{"compound": "Ba2FeNbO6", "space_group": "P4/mmm", "system": "Ta substituting for Nb, 1 in 4", "method": "PBEsol", "remark": "not the ground state", "length of lattice vector a [angstrom]": 3.985, "lattice parameter c [angstrom]": 8.219, "avg. dopant–NN distance (6 neighbors) [angstrom]": 1.983, "atomic volume change ΔΩ/Ω0 [%]": 0.222}
{"compound": "AgInSiSe4", "space_group": "I-4", "system": "Hf substituting for In, 1 in 5", "method": "r2SCAN", "length of lattice vector a [angstrom]": 5.801, "lattice parameter c [angstrom]": 10.88, "avg. dopant–NN distance (4 neighbors) [angstrom]": 2.566, "atomic volume change ΔΩ/Ω0 [%]": 0.350}
{"compound": "orthorhombic AuSn₃Sr₂Zn₄", "space_group": "C222, #21", "system": "Ag substituting for Zn (site 2 of 3), 1 in 12", "method": "r2SCAN", "length of lattice vector a [angstrom]": 6.376, "b-axis lattice constant [angstrom]": 6.396, "lattice parameter c [angstrom]": 11.37, "avg. dopant–NN distance (4 neighbors) [angstrom]": 2.790, "atomic volume change ΔΩ/Ω0 [%]": 0.641}
{"compound": "monoclinic HfS₈TaV₂", "space_group": "P2/m, #10", "method": "r2SCAN+D3(BJ)", "length of lattice vector a [angstrom]": 5.756, "b-axis lattice constant [angstrom]": 3.411, "lattice parameter c [angstrom]": 11.85, "density ρ [g/cc]": 5.123, "nearest-neighbor distance averaged over all atoms [angstrom]": 2.415, "β angle of the conventional unit cell [°]": 90.19}
{"compound": "kyanite (Al₂O₅Si)", "system": "Bi substituting for Si (site 1 of 2), 1 in 4", "method": "HSE06", "length of lattice vector a [angstrom]": 5.628, "b-axis lattice constant [angstrom]": 7.266, "lattice parameter c [angstrom]": 8.029, "avg. dopant–NN distance (4 neighbors) [angstrom]": 2.034, "atomic volume change ΔΩ/Ω0 [%]": 5.971}
{"compound": "La2Rh4NiAs3", "space_group": "C222", "system": "Ru substituting for Rh (site 2 of 3), 1 in 12", "method": "r2SCAN", "length of lattice vector a [angstrom]": 5.989, "b-axis lattice constant [angstrom]": 5.998, "lattice parameter c [angstrom]": 10.06, "avg. dopant–NN distance (4 neighbors) [angstrom]": 2.489, "atomic volume change ΔΩ/Ω0 [%]": -0.126}
{"compound": "orthorhombic CaO₂Zn", "space_group": "Pnma, #62", "system": "Lu substituting for Ca, 1 in 8", "method": "r2SCAN", "length of lattice vector a [angstrom]": 5.588, "b-axis lattice constant [angstrom]": 3.190, "lattice parameter c [angstrom]": 10.71, "avg. dopant–NN distance (7 neighbors) [angstrom]": 2.335, "atomic volume change ΔΩ/Ω0 [%]": 0.418}
{"compound": "Hf2NiAsP", "space_group": "P63/mmc", "method": "r2SCAN", "length of lattice vector a [angstrom]": 3.766, "lattice parameter c [angstrom]": 13.22}
{"compound": "rhombohedral KS₂Sc", "space_group": "R3̄m, #166", "system": "P substituting for S, 1 in 14", "method": "r2SCAN", "length of lattice vector a [angstrom]": 3.853, "lattice parameter c [angstrom]": 21.66, "avg. dopant–NN distance (3 neighbors) [angstrom]": 2.648, "atomic volume change ΔΩ/Ω0 [%]": 0.931}
{"compound": "cubic InPt₇", "space_group": "Fm3̄m, #225", "system": "Sn substituting for In, 1 in 4", "method": "r2SCAN", "length of lattice vector a [angstrom]": 7.956, "avg. dopant–NN distance (12 neighbors) [angstrom]": 2.814, "atomic volume change ΔΩ/Ω0 [%]": 0.155}
{"compound": "full-Heusler HfNi2Sn", "space_group": "Fm-3m", "system": "Nb substituting for Hf, 1 in 8", "method": "r2SCAN", "length of lattice vector a [angstrom]": 6.218, "avg. dopant–NN distance (8 neighbors) [angstrom]": 2.636, "atomic volume change ΔΩ/Ω0 [%]": -0.460}
{"compound": "ordered InSe₀.₇₅S₀.₂₅", "system": "Ga substituting for In (site 1 of 4) in a sheet, 25% Ga", "method": "HSE06", "length of lattice vector a [angstrom]": 3.931, "b-axis lattice constant [angstrom]": 6.807, "thickness between the outermost atoms [angstrom]": 5.205, "avg. dopant–NN distance (4 neighbors) [angstrom]": 2.504, "ΔA_atom/A_atom [%]": -3.399}
{"compound": "cubic AuCuGaSc", "space_group": "F4̄3m, #216", "system": "Pd substituting for Cu, 1 in 8", "method": "r2SCAN", "length of lattice vector a [angstrom]": 6.379, "avg. dopant–NN distance (8 neighbors) [angstrom]": 2.784, "atomic volume change ΔΩ/Ω0 [%]": 0.575}
{"compound": "cubic GaSe (gallium(II) selenide)", "space_group": "Fm3̄m, #225", "lab value": "GaSe (hexagonal): density = 5.03 g/cm³ (300 K)", "method": "r2SCAN", "length of lattice vector a [angstrom]": 5.472, "density ρ [g/cc]": 6.027, "nearest-neighbor distance averaged over all atoms [angstrom]": 2.736, "mean interatomic distance between gallium and its 6 nearest neighbouring atoms [angstrom]": 2.736}
{"compound": "orthorhombic Ca₂CuO₃ (dicalcium cuprate)", "space_group": "Immm, #71", "system": "Cl substituting for O (next to 2 Cu), 1 in 15", "method": "r2SCAN", "length of lattice vector a [angstrom]": 3.339, "b-axis lattice constant [angstrom]": 3.926, "lattice parameter c [angstrom]": 12.16, "avg. dopant–NN distance (2 neighbors) [angstrom]": 2.219, "atomic volume change ΔΩ/Ω0 [%]": 6.803}
{"compound": "rock-salt lead(II) telluride", "lab value": "a = 6.46 Å (cubic, 298 K)", "method": "r2SCAN", "length of lattice vector a [angstrom]": 6.535}
{"compound": "orthorhombic In₃N₇Sc₄", "space_group": "Imm2, #44", "system": "Pb substituting for In (site 3 of 3), 1 in 6", "method": "r2SCAN", "length of lattice vector a [angstrom]": 3.256, "b-axis lattice constant [angstrom]": 4.613, "lattice parameter c [angstrom]": 22.71, "avg. dopant–NN distance (6 neighbors) [angstrom]": 2.403, "atomic volume change ΔΩ/Ω0 [%]": 2.122}
{"compound": "HfSe₈Ti₂V", "system": "Cl substituting for Se (next to 1 Hf and 2 Ti) in a sheet, 1 in 16", "method": "r2SCAN", "length of lattice vector a [angstrom]": 6.220, "b-axis lattice constant [angstrom]": 7.225, "thickness between the outermost atoms [angstrom]": 3.105, "avg. dopant–NN distance (3 neighbors) [angstrom]": 2.658, "ΔA_atom/A_atom [%]": 1.248}
{"compound": "triclinic ordered In₀.₂₅Al₀.₇₅Sb", "space_group": "P1, #1", "method": "HSE06", "length of lattice vector a [angstrom]": 4.426, "b-axis lattice constant [angstrom]": 7.660, "lattice parameter c [angstrom]": 7.670, "density ρ [g/cc]": 4.624, "nearest-neighbor distance averaged over all atoms [angstrom]": 2.683, "mean interatomic distance between antimony and its 4 nearest neighbouring atoms [angstrom]": 2.712}
{"compound": "Hf2Au3", "system": "(110) film, about 7 Å thick", "method": "PBEsol", "length of lattice vector a [angstrom]": 4.898, "b-axis lattice constant [angstrom]": 15.35, "nearest-neighbor distance averaged over all atoms [angstrom]": 2.798, "thickness between the outermost atoms [angstrom]": 5.075}
{"compound": "spinel Mg₂O₄V", "lab value": "a = 8.386 Å (spinel)", "method": "PBEsol", "length of lattice vector a [angstrom]": 8.327}
{"compound": "monoclinic Ag₃F₇Si", "space_group": "Cm, #8", "system": "Sb substituting for Si, 1 in 4", "method": "PBEsol", "length of lattice vector a [angstrom]": 8.707, "b-axis lattice constant [angstrom]": 7.166, "lattice parameter c [angstrom]": 5.849, "avg. dopant–NN distance (6 neighbors) [angstrom]": 1.970, "atomic volume change ΔΩ/Ω0 [%]": 2.738}
{"compound": "cubic F₆FeLa", "space_group": "Fm3̄m, #225", "method": "HSE06", "length of lattice vector a [angstrom]": 8.533, "density ρ [g/cc]": 3.301, "nearest-neighbor distance averaged over all atoms [angstrom]": 1.985, "smallest interatomic separation [angstrom]": 1.936}
{"compound": "Ge2HfTiO6", "space_group": "R3m", "method": "HSE06", "length of lattice vector a [angstrom]": 5.618, "lattice parameter c [angstrom]": 14.36, "density ρ [g/cc]": 5.936, "nearest-neighbor distance averaged over all atoms [angstrom]": 1.929, "smallest interatomic separation [angstrom]": 1.874}
{"compound": "trigonal HfPt₂S₁₀Sn₂", "space_group": "P3m1, #156", "method": "r2SCAN+rVV10", "length of lattice vector a [angstrom]": 3.607, "lattice parameter c [angstrom]": 28.08}
{"compound": "trigonal AsBiCaMg₂", "space_group": "P3m1, #156", "method": "r2SCAN", "length of lattice vector a [angstrom]": 4.550, "lattice parameter c [angstrom]": 7.418}
{"compound": "monoclinic Ag₅IrSc₆", "space_group": "C2/m, #12", "method": "r2SCAN", "length of lattice vector a [angstrom]": 4.780, "b-axis lattice constant [angstrom]": 14.40, "lattice parameter c [angstrom]": 6.734}
{"compound": "monoclinic As₅Ga₆P", "space_group": "Pm, #6", "system": "Te substituting for As (site 3 of 5), 1 in 10", "method": "r2SCAN", "length of lattice vector a [angstrom]": 6.981, "b-axis lattice constant [angstrom]": 4.033, "lattice parameter c [angstrom]": 9.874, "avg. dopant–NN distance (4 neighbors) [angstrom]": 2.688, "atomic volume change ΔΩ/Ω0 [%]": 3.830}
{"compound": "tetragonal BaILaO₂", "space_group": "I4mm, #107", "method": "r2SCAN", "length of lattice vector a [angstrom]": 4.275, "lattice parameter c [angstrom]": 14.24, "density ρ [g/cc]": 5.552, "nearest-neighbor distance averaged over all atoms [angstrom]": 2.683, "mean interatomic distance between lanthanum and its 4 nearest neighbouring atoms [angstrom]": 2.336}
{"compound": "RhPdNiAl", "space_group": "F-43m", "method": "PBEsol", "length of lattice vector a [angstrom]": 5.915, "density ρ [g/cc]": 9.470, "nearest-neighbor distance averaged over all atoms [angstrom]": 2.561, "smallest interatomic separation [angstrom]": 2.561}
{"compound": "Sc3SiC", "space_group": "Pm-3m", "system": "In substituting for Si, 1 in 7", "method": "r2SCAN", "length of lattice vector a [angstrom]": 4.436, "avg. dopant–NN distance (12 neighbors) [angstrom]": 3.174, "atomic volume change ΔΩ/Ω0 [%]": 1.180}
{"compound": "rhombohedral Lu₄O₉Sr₃", "space_group": "R3, #146", "system": "Er substituting for Lu (site 1 of 4), 1 in 8", "method": "PBEsol", "length of lattice vector a [angstrom]": 5.834, "lattice parameter c [angstrom]": 24.67, "avg. dopant–NN distance (6 neighbors) [angstrom]": 2.258, "atomic volume change ΔΩ/Ω0 [%]": 0.412}